Task: estimate the DFT (PBEsol) result for Ba$_9$BiAs$_2$O$_3$ (No. 164) (remark: doubtful: the cell and its end members may not have kept one structure).
Answer: mixing energy relative to Ba$_3$BiO and Ba$_3$AsO in the Pm$\bar{3}$m structure 3.713 meV per atom